Computed values

fluorite-type ScH2 (Fm-3m); phonons alone in r²SCAN, at 300 K; electron mean free path λ at room temperature (r2SCAN): 8.7 nm
Cu2HgF8 (I422); r²SCAN+rVV10; formation enthalpy: -1.59 eV/atom